HSE06 predicts that Ca2ZnNi2 in Immm (+1.6% biaxial strain in the (100) plane, other dimensions held) has a density of states within about 0.2 eV of the Fermi level of 0.384 states/eV per atom, an energy relative to the unstrained cell of 3.544 meV/atom and a mean in-plane stress, positive in tension of 1.778 GPa.

LDA predicts that Cd4RbP2As in R-3m (+1.5% (0001) biaxial strain) has an energy relative to the unstrained cell of 3.383 meV/atom and a mean in-plane stress, positive in tension of 1.576 GPa.